Compound  Case  Functional  Remark  Result
amorphous Ga-Zn oxide (Ga:Zn = 1:5)  Ga atom (bonded to 4 O at 1.82 to 1.89 Å) (the lower in coupling of 2 such), defect-free, quenched sample 5  HSE06 on r2SCAN geometries  such values missed their lab check; a learned potential made the glass  quadrupole coupling C_Q of ⁷¹Ga -14.3 MHz
a-InGaZnO4 (cooling rate 270 K/ps)  Ga atom (bonded to 4 O; 2.97 Å from the defect) at interstitial H (charge +1; as a hydroxyl; nearest metals Zn at 2.3 Å, Zn at 2.5 Å, Ga at 2.7 Å, Ga at 3.0 Å and In at 3.0 Å)  LAK on r2SCAN geometries  such values missed their lab check; a learned potential made the glass  quadrupole coupling C_Q of ⁷¹Ga 14.3 MHz
amorphous Ga-Zn oxide (Ga:Zn = 2:1)  Ga atom (bonded to 4 O; 3.60 Å from the defect) at an O vacancy holding two H (charge 0; as two H on metals; the missing O was bonded to 3 Ga; nearest metals Ga at 1.8 Å, Ga at 2.1 Å, Ga at 2.2 Å, Zn at 3.4 Å and Ga at 3.5 Å)  r2SCAN  such values missed their lab check; a learned potential made the glass  quadrupole coupling C_Q of ⁷¹Ga 20.8 MHz; field-gradient asymmetry η 0.48
amorphous Ga2O3  Ga atom (bonded to 4 O; 3.99 Å from the defect) at interstitial H (charge +1; as a hydroxyl; nearest metals Ga at 2.3 Å, Ga at 2.6 Å, Ga at 2.7 Å, Ga at 2.7 Å and Ga at 2.9 Å)  LAK on r2SCAN geometries  such values missed their lab check; a learned potential made the glass  quadrupole coupling C_Q of ⁷¹Ga 7.5 MHz
amorphous Ga-Zn-O with Ga:Zn = 5:1  Ga atom (bonded to 5 O at 1.85 to 2.01 Å), pristine, quenched model 8  r2SCAN  such values missed their lab check; a learned potential made the glass  quadrupole coupling C_Q of ⁷¹Ga 6.6 MHz; field-gradient asymmetry η 0.21
amorphous Ga-Zn-O with Ga:Zn = 1:1  Ga atom (bonded to 5 O; 2.70 Å from the defect) at interstitial H (charge +1; as a hydroxyl; nearest metals Zn at 2.4 Å, Zn at 2.4 Å, Zn at 2.4 Å, Zn at 2.7 Å and Ga at 2.7 Å)  r2SCAN  such values missed their lab check; a learned potential made the glass  quadrupole coupling C_Q of ⁷¹Ga -19.6 MHz; field-gradient asymmetry η 0.70
amorphous oxide with a metal composition of In:Ga:Zn = 3:1:1  Ga atom (bonded to 5 O; 3.56 Å from the defect) at interstitial H (charge -1; as H on metal; nearest metals In at 1.8 Å, In at 2.3 Å, In at 2.7 Å, In at 3.0 Å and Ga at 3.2 Å)  LAK on r2SCAN geometries  such values missed their lab check; a learned potential made the glass; usually not the lowest form at this charge  quadrupole coupling C_Q of ⁷¹Ga -23.6 MHz
amorphous oxide with a metal composition of In:Ga:Zn = 1:4:1  Ga atom (with a share of the trapped electrons; neighbours O at 1.88, 1.89 and 1.97 Å; nearest metal Zn at 2.33 Å; 3.94 Å from the defect) at interstitial H (charge -1; as a hydroxyl; nearest metals Zn at 2.4 Å, Ga at 2.5 Å, Zn at 2.6 Å, Ga at 2.6 Å and In at 3.1 Å)  HSE06 on r2SCAN geometries  such values missed their lab check; a learned potential made the glass; metals trap two of the electrons, and in HSE06 such forms are almost never as stable as charge +1; includes a lasting rearrangement of the glass  quadrupole coupling C_Q of ⁷¹Ga -30.7 MHz; field-gradient asymmetry η 0.38
amorphous oxide with a metal composition of In:Ga:Zn = 1:2:1  Ga atom (bonded to 4 O at 1.82 to 1.90 Å) (the lower in coupling of 2 such), pristine, quenched model 6  r2SCAN  such values missed their lab check; a learned potential made the glass  quadrupole coupling C_Q of ⁷¹Ga 13.7 MHz; field-gradient asymmetry η 0.18
amorphous In-Ga oxide (In:Ga = 1:2)  Ga atom (bonded to 5 O; to 4 O without the defect; 2.71 Å from the defect) at an O vacancy holding two H (charge +2; as one H on metal and a hydroxyl; the missing O was bonded to 3 Ga; nearest metals Ga at 1.8 Å, Ga at 2.3 Å, Ga at 2.7 Å, Ga at 3.0 Å and Ga at 3.0 Å)  HSE06 on r2SCAN geometries  such values missed their lab check; a learned potential made the glass  quadrupole coupling C_Q of ⁷¹Ga 20.1 MHz
amorphous oxide with a metal composition of In:Ga:Zn = 3:2:1  Ga atom (bonded to 5 O; 3.53 Å from the defect) at an O vacancy with one H 3.5 Å away (charge -1; as H on metal; the missing O was bonded to 1 Ga and 3 Zn; the metals nearest to the vacant site are Zn at 1.5 Å, Ga at 1.7 Å, Zn at 2.0 Å, In at 3.3 Å and Ga at 3.5 Å)  LAK on r2SCAN geometries  such values missed their lab check; a learned potential made the glass; metals trap two of the electrons, and in HSE06 such forms are almost never as stable as charge +1  quadrupole coupling C_Q of ⁷¹Ga -6.4 MHz
amorphous In-Ga-O with In:Ga = 2:1  Ga atom (bonded to 4 O; to 5 O without the defect; 2.07 Å from the defect) at an O vacancy holding one H (charge -1; as H on metal; the missing O was bonded to 3 In and 1 Ga; nearest metals In at 1.9 Å, Ga at 2.1 Å, In at 2.1 Å, In at 2.6 Å and In at 3.3 Å)  r2SCAN  such values missed their lab check; a learned potential made the glass; the structure isn't a minimum in HSE06; it may ionize in a larger cell; metals trap two of the electrons, and in HSE06 such forms are almost never as stable as charge +1  quadrupole coupling C_Q of ⁷¹Ga 19.7 MHz; field-gradient asymmetry η 0.49
amorphous oxide with a metal composition of In:Ga:Zn = 2:3:1  Ga atom (bonded to 5 O; 3.64 Å from the defect) at an O vacancy with one H 2.9 Å away (charge -1; as H on metal; the missing O was bonded to 1 In and 2 Ga; the metals nearest to the vacant site are Ga at 1.4 Å, Ga at 1.6 Å, In at 2.2 Å, Ga at 2.8 Å and Ga at 3.5 Å)  r2SCAN  such values missed their lab check; a learned potential made the glass; metals trap two of the electrons, and in HSE06 such forms are almost never as stable as charge +1  quadrupole coupling C_Q of ⁷¹Ga -14.8 MHz; field-gradient asymmetry η 0.38
amorphous oxide with a metal composition of In:Ga:Zn = 2:1:2  Ga atom (bonded to 5 O; 3.15 Å from the defect) at interstitial H (charge -1; as a hydroxyl; nearest metals Zn at 2.4 Å, In at 2.5 Å, Zn at 2.6 Å, Zn at 3.0 Å and In at 3.0 Å)  LAK on r2SCAN geometries  such values missed their lab check; a learned potential made the glass; it may ionize in a larger cell; metals trap two of the electrons, and in HSE06 such forms are almost never as stable as charge +1; includes a lasting rearrangement of the glass  quadrupole coupling C_Q of ⁷¹Ga -10.1 MHz
amorphous In-Ga-Zn oxide (In:Ga:Zn = 2:1:3)  Ga atom (bonded to 4 O; 2.90 Å from the defect) at interstitial H (charge +1; as a hydroxyl; nearest metals Zn at 2.4 Å, Zn at 2.5 Å, Zn at 2.6 Å, Ga at 2.9 Å and Zn at 3.2 Å)  r2SCAN  such values missed their lab check; a learned potential made the glass; includes a lasting rearrangement of the glass  quadrupole coupling C_Q of ⁷¹Ga -6.2 MHz; field-gradient asymmetry η 0.77
amorphous oxide with a metal composition of In:Ga:Zn = 1:3:2  Ga atom (with a share of the trapped electrons; neighbours O at 1.84, 1.85 and 1.90 Å; nearest metal Ga at 2.66 Å; 1.54 Å from the defect) at an O vacancy (charge 0; the missing O was bonded to 2 Ga and 1 Zn; nearest metals Ga at 1.5 Å, Ga at 1.6 Å, Zn at 1.9 Å, Ga at 3.5 Å and Zn at 3.5 Å)  LAK on r2SCAN geometries  such values missed their lab check; a learned potential made the glass  quadrupole coupling C_Q of ⁷¹Ga 8.7 MHz; field-gradient asymmetry η 0.46
amorphous Ga-Zn-O with Ga:Zn = 1:2  Ga atom (neighbours O at 1.74, 1.76 and 1.79 Å; nearest metal Zn at 3.02 Å; 2.45 Å from the defect) at an O vacancy (charge +2; the missing O was bonded to 1 Ga and 2 Zn; nearest metals Zn at 2.4 Å, Ga at 2.4 Å, Zn at 3.0 Å, Zn at 3.2 Å and Zn at 3.5 Å)  LAK on r2SCAN geometries  such values missed their lab check; a learned potential made the glass  quadrupole coupling C_Q of ⁷¹Ga 66.9 MHz; field-gradient asymmetry η 0.23
amorphous In-Ga-O with In:Ga = 1:5  Ga atom (bonded to 4 O; 2.99 Å from the defect) at an O vacancy holding one H (charge +1; as H on metal; the missing O was bonded to 4 Ga; nearest metals Ga at 1.9 Å, Ga at 2.1 Å, Ga at 2.5 Å, Ga at 2.7 Å and Ga at 3.0 Å)  HSE06 on r2SCAN geometries  such values missed their lab check; a learned potential made the glass; the structure isn't a minimum in HSE06; includes a lasting rearrangement of the glass  quadrupole coupling C_Q of ⁷¹Ga 20.0 MHz
amorphous oxide with a metal composition of In:Ga:Zn = 4:1:1  Ga atom (bonded to 4 O at 1.82 to 1.89 Å), pristine, quenched model 6  HSE06 on r2SCAN geometries  such values missed their lab check; a learned potential made the glass  quadrupole coupling C_Q of ⁷¹Ga -12.3 MHz
amorphous In-Ga oxide (In:Ga = 1:1)  Ga atom (bonded to 5 O; to 6 O without the defect; 2.24 Å from the defect) at an O vacancy with one H 3.2 Å away (charge -1; as H on metal; the missing O was bonded to 1 In and 2 Ga; the metals nearest to the vacant site are In at 1.7 Å, Ga at 1.7 Å, Ga at 2.2 Å, Ga at 2.6 Å and Ga at 3.5 Å)  r2SCAN  such values missed their lab check; a learned potential made the glass; metals trap two of the electrons, and in HSE06 such forms are almost never as stable as charge +1; includes a lasting rearrangement of the glass  quadrupole coupling C_Q of ⁷¹Ga -20.3 MHz; field-gradient asymmetry η 0.46
amorphous oxide with a metal composition of In:Ga:Zn = 1:3:6  Ga atom (bonded to 4 O; 2.76 Å from the defect) at an O vacancy (charge +2; the missing O was bonded to 1 Ga and 3 Zn; nearest metals Zn at 2.3 Å, Zn at 2.5 Å, Zn at 2.6 Å, Ga at 2.8 Å and Zn at 3.2 Å)  HSE06 on r2SCAN geometries  such values missed their lab check; a learned potential made the glass; includes a lasting rearrangement of the glass  quadrupole coupling C_Q of ⁷¹Ga -20.5 MHz
amorphous oxide with a metal composition of In:Ga:Zn = 5:1:6  Ga atom (bonded to 5 O; 3.66 Å from the defect) at an O vacancy with one H 2.7 Å away (charge -1; as H on metal; the missing O was bonded to 1 In and 3 Zn; the metals nearest to the vacant site are Zn at 1.6 Å, Zn at 1.8 Å, In at 2.0 Å, Zn at 2.2 Å and Zn at 3.1 Å)  r2SCAN  such values missed their lab check; a learned potential made the glass; it may ionize in a larger cell; metals trap two of the electrons, and in HSE06 such forms are almost never as stable as charge +1  quadrupole coupling C_Q of ⁷¹Ga -21.9 MHz; field-gradient asymmetry η 0.59